Computed values

## surface-fluorinated monoclinic ZrO2(-111) (F coverage: 18.0 atoms/nm²), reaction Zr* + 4 F* + 4 Si(CH3)3(OCH3)(g) → Zr vacancy + Zr(OCH3)4(g) + 4 SiF(CH3)3(g) at a top Zr atom (originally bonded to already come out onto the surface, 6.4 Å from its site, and has 6 F), in a rebuilt form of the surface, 1.33 nm² cell
r2SCAN+rVV10 results
remark: this method missed its lab check on which materials etch; the surface has many rebuilt forms, and lower ones may exist; the surface is metastable, as it has a lower form
overall reaction energy per atom removed: 2.28 eV

## amorphous HfO2 with 6.7 F per nm², reaction Hf* + 4 F* + Sn(acac)2(g) → Hf vacancy + HfF3(acac)(g) + SnF(acac)(g) at a top Hf atom (originally bonded to 5 F and 1 O), 1.19 nm² cell
ωB97M-V//r2SCAN+rVV10 results
remark: r2SCAN+rVV10 missed its lab check on which materials etch; one patch of a glass that a learned potential made; the surface is metastable, as it has a lower form
overall reaction energy per atom removed: 3.96 eV

## bulk SnF4 in I4/mmm, etch reaction SnF4(s) + 2 HNMe2(g) → SnF2(NMe2)2(g) + 2 HF(g)
ωB97M-V//r2SCAN+rVV10 results
remark: only r2SCAN+rVV10 has a lab check's verdict
overall reaction energy per atom removed: 2.69 eV

## fluorinated (10-10) facet of wurtzite-phase ZnO carrying 11.9 F per square nanometre, reaction Zn* + 2 F* + Zn(C2H5)2(g) → Zn vacancy + 2 ZnF(C2H5)(g) at a top Zn atom (originally bonded to 4 F and 1 O), 1.34 nm² cell
rev-vdW-DF2//r2SCAN+rVV10 results
remark: r2SCAN+rVV10 missed its lab check on which materials etch; the surface is metastable, as it has a lower form
overall reaction energy per atom removed: 1.58 eV

## MgO bulk phase in Fm-3m, etch reaction MgO(s) + 2 CH3COOH(g) → Mg(CH3COO)2(g) + H2O(g)
ωB97M-V//r2SCAN+rVV10 results
remark: only r2SCAN+rVV10 has a lab check's verdict
overall reaction energy per atom removed: 1.00 eV

## In2O3 bulk phase in Ia-3, etch reaction 1/2 In2O3(s) + 3 HCl(g) + 2 pyridine(g) → InCl3(py)2(g) + 1.5 H2O(g) (py = pyridine)
rev-vdW-DF2//r2SCAN+rVV10 results
remark: only r2SCAN+rVV10 has a lab check's verdict
overall reaction energy per atom removed: -2.46 eV

## NiCl2 bulk phase in R-3m, etch reaction NiCl2(s) + 2 H2(g) → NiH2(g) + 2 HCl(g)
ωB97M-V//r2SCAN+rVV10 results
remark: only r2SCAN+rVV10 has a lab check's verdict; another spin state is close in energy
overall reaction energy per atom removed: 5.45 eV

## amorphous-phase HfF4, reaction Hf* + 4 F* + 4 SiBr4(g) → Hf vacancy + HfBr4(g) + 4 SiFBr3(g) at a top Hf atom (originally bonded to 6 F), 1.39 nm² cell
RPBE//r2SCAN+rVV10 results
remark: r2SCAN+rVV10 missed its lab check on which materials etch; one site of one small amorphous model
overall reaction energy per atom removed: -0.18 eV

## LaF3 (0001) surface, reaction La* + 3 F* + SiCl4(g) → La vacancy + LaF2Cl(g) + SiFCl3(g) at a top La atom (originally bonded to 9 F), 1.33 nm² cell
rev-vdW-DF2//r2SCAN+rVV10 results
remark: r2SCAN+rVV10 missed its lab check on which materials etch
overall reaction energy per atom removed: 4.91 eV

## YF3 bulk phase in Pnma, etch reaction YF3(s) + 2 pyridine(g) → YF3(py)2(g) (py = pyridine)
r2SCAN+rVV10 results
overall reaction energy per atom removed: 2.22 eV

## fluorinated α-phase Al2O3(0001) with 10.2 F per square nanometre, reaction Al* + 3 F* + HNMe2(g) → Al vacancy + AlF2(NMe2)(g) + HF(g) at a top Al atom (originally bonded to 3 F and 3 O), in a rebuilt form of the surface, 1.37 nm² cell
RPBE//r2SCAN+rVV10 results
remark: r2SCAN+rVV10 missed its lab check on which materials etch; the starting site has a lower form; the surface has many rebuilt forms, and lower ones may exist
overall reaction energy per atom removed: 3.77 eV

## fluorinated anatase TiO2(101) (10.3 F nm⁻²), reaction Ti* + 4 F* + 4 Hacac(g) → Ti vacancy + Ti(acac)4(g) + 4 HF(g) at a top Ti atom (originally bonded to 4 O and 2 F), 1.16 nm² cell
ωB97M-V//r2SCAN+rVV10 results
remark: r2SCAN+rVV10 missed its lab check on which materials etch
overall reaction energy per atom removed: 4.97 eV

## ScF3 bulk phase in Pm-3m, etch reaction ScF3(s) + 3 HBr(g) → ScBr3(g) + 3 HF(g)
r2SCAN+rVV10 results
overall reaction energy per atom removed: 4.05 eV

## amorphous AlOF, reaction Al* + 3 F* + C2H6(g) → Al vacancy + AlF2(C2H5)(g) + HF(g) at a top Al atom (originally bonded to 4 F and 2 O), in a rebuilt form of the surface, 1.39 nm² cell
rev-vdW-DF2//r2SCAN+rVV10 results
remark: r2SCAN+rVV10 missed its lab check on which materials etch; one site of one small amorphous model
overall reaction energy per atom removed: 6.43 eV

## ZnF2 (110) surface, reaction Zn* + 2 F* + 2 HBr(g) → Zn vacancy + ZnBr2(g) + 2 HF(g) at a top Zn atom (originally bonded to 5 F), 1.65 nm² cell
rev-vdW-DF2//r2SCAN+rVV10 results
remark: r2SCAN+rVV10 missed its lab check on which materials etch
overall reaction energy per atom removed: 1.56 eV

## CaF2 bulk phase in Fm-3m, etch reaction CaF2(s) + 2 NH3(g) → CaF2(NH3)2(g)
ωB97M-V//r2SCAN+rVV10 results
remark: only r2SCAN+rVV10 has a lab check's verdict
overall reaction energy per atom removed: 2.75 eV

## InF3 (01-12) surface, reaction In* + 3 F* + Si(CH3)3(OCH3)(g) → In vacancy + InF2(OCH3)(g) + SiF(CH3)3(g) at a top In atom (originally bonded to 6 F), 1.17 nm² cell
RPBE//r2SCAN+rVV10 results
remark: r2SCAN+rVV10 missed its lab check on which materials etch
overall reaction energy per atom removed: 3.03 eV

## bulk LaCl3 in P63/m, etch reaction LaCl3(s) + 2 PMe3(g) → LaCl3(PMe3)2(g)
rev-vdW-DF2//r2SCAN+rVV10 results
remark: only r2SCAN+rVV10 has a lab check's verdict
overall reaction energy per atom removed: 1.12 eV

## Y2O3 bulk phase in Ia-3, etch reaction 1/2 Y2O3(s) + 3 Hhfac(g) → Y(hfac)3(g) + 1.5 H2O(g)
r2SCAN+rVV10 results
overall reaction energy per atom removed: -0.70 eV

## amorphous-phase GaF3, reaction Ga* + 3 F* + 3 Hhfac(g) → Ga vacancy + Ga(hfac)3(g) + 3 HF(g) at a top Ga atom (originally bonded to 5 F), 1.39 nm² cell
rev-vdW-DF2//r2SCAN+rVV10 results
remark: r2SCAN+rVV10 missed its lab check on which materials etch; one site of one small amorphous model
overall reaction energy per atom removed: 1.26 eV

## ZrF4 bulk phase in C2/c, etch reaction ZrF4(s) + H2(g) → ZrHF3(g) + HF(g)
rev-vdW-DF2//r2SCAN+rVV10 results
remark: only r2SCAN+rVV10 has a lab check's verdict
overall reaction energy per atom removed: 4.09 eV

## CoCl2 (10-14) surface, reaction Co* + 2 Cl* + HNMe2(g) → Co vacancy + CoCl(NMe2)(g) + HCl(g) at a top Co atom (originally bonded to 5 Cl), 1.49 nm² cell
HSE06-D3(BJ)//r2SCAN+rVV10 results
remark: r2SCAN+rVV10 missed its lab check on which materials etch
overall reaction energy per atom removed: 4.03 eV

## MnCl2(10-14), reaction Mn* + 2 Cl* + TMEDA(g) → Mn vacancy + MnCl2(TMEDA)(g) (TMEDA = tetramethylethylenediamine) at a top Mn atom (originally bonded to 5 Cl), 1.58 nm² cell
r2SCAN+rVV10 results
remark: not checked against measurements
overall reaction energy per atom removed: 0.73 eV

## AlF3 bulk phase in R-3c, etch reaction AlF3(s) + 2 pyridine(g) → AlF3(py)2(g) (py = pyridine)
HSE06-D3(BJ)//r2SCAN+rVV10 results
remark: only r2SCAN+rVV10 has a lab check's verdict
overall reaction energy per atom removed: 0.40 eV

## adsorbate-free β-Ga2O3(010), reaction Ga* + 3 HCl(g) + CO(g) → Ga vacancy holding 3 H + GaCl3(CO)(g) at a top Ga atom (originally bonded to 3 O), 1.37 nm² cell
RPBE//r2SCAN+rVV10 results
remark: not checked against measurements; the surface is metastable, as it has a lower form
overall reaction energy per atom removed: -4.09 eV

## bulk LiF in Fm-3m, etch reaction LiF(s) + HI(g) → LiI(g) + HF(g)
HSE06-D3(BJ)//r2SCAN+rVV10 results
remark: only r2SCAN+rVV10 has a lab check's verdict
overall reaction energy per atom removed: 2.54 eV

## NiF2 (110) surface, reaction Ni* + 2 F* + Sn(acac)2(g) → Ni vacancy + NiF(acac)(g) + SnF(acac)(g) at a top Ni atom (originally bonded to 5 F), 1.20 nm² cell
RPBE//r2SCAN+rVV10 results
remark: r2SCAN+rVV10 missed its lab check on which materials etch
overall reaction energy per atom removed: 1.60 eV

## MgCl2 bulk phase in R-3m, etch reaction MgCl2(s) + 2 H(Me2amd)(g) → Mg(Me2amd)2(g) + 2 HCl(g) (Me2amd = N,N'-dimethylacetamidinate)
RPBE//r2SCAN+rVV10 results
remark: only r2SCAN+rVV10 has a lab check's verdict
overall reaction energy per atom removed: 2.31 eV

## CuCl2 bulk phase in C2/m, etch reaction CuCl2(s) + CO(g) → CuCl2(CO)(g)
rev-vdW-DF2//r2SCAN+rVV10 results
remark: only r2SCAN+rVV10 has a lab check's verdict
overall reaction energy per atom removed: 0.93 eV

## HfF4(100), reaction Hf* + 4 F* + 3 Hacac(g) → Hf vacancy + HfF(acac)3(g) + 3 HF(g) at a top Hf atom (originally bonded to 6 F), 1.52 nm² cell
ωB97M-V//r2SCAN+rVV10 results
remark: r2SCAN+rVV10 missed its lab check on which materials etch
overall reaction energy per atom removed: 3.12 eV

## MgF2 (110) surface, reaction Mg* + 2 F* + SiBr4(g) → Mg vacancy + MgFBr(g) + SiFBr3(g) at a top Mg atom (originally bonded to 5 F), 1.58 nm² cell
r2SCAN+rVV10 results
remark: this method missed its lab check on which materials etch
overall reaction energy per atom removed: 5.35 eV

## FeCl2 bulk phase in C2/m, etch reaction FeCl2(s) + CO(g) → FeCl2(CO)(g)
RPBE//r2SCAN+rVV10 results
remark: only r2SCAN+rVV10 has a lab check's verdict
overall reaction energy per atom removed: -0.04 eV